## diamond cubic silicon (Fd-3m), complex formed by Au on a lattice site and an interstitial Mn atom, charge +1, spin 3/2, about C3v symmetry, nucleus: Si with 4 Si at 2.35 to 2.37 Å, 6.08 Å from the atom with the most spin, mean of 6 alike
DD-PBE0 on HSE06 geometries results
remark: may be spin-contaminated; sensitive to the k-mesh; the isotropic part lacks core polarization
isotropic ²⁹Si hyperfine coupling a: 3.75 MHz
axial ²⁹Si hyperfine coupling b (A∥ = a + 2b): 1.10 MHz

## 4H-SiC (P63mc), S on C's site next to a vacancy of Si, 4H polytype, charge +1, spin 3/2, on the hexagonal site of Si and the quasi-cubic site of C, about Cs symmetry, nucleus: Si with 4 C at 1.84 to 1.89 Å, 1.84 Å from the atom with the most spin
PBEsol on HSE06 geometries results
remark: a state with opposed spins is lower; the ground state is unsure; the isotropic part lacks core polarization
isotropic ²⁹Si hyperfine coupling a: 8.38 MHz
axial ²⁹Si hyperfine coupling b (A∥ = a + 2b): 0.13 MHz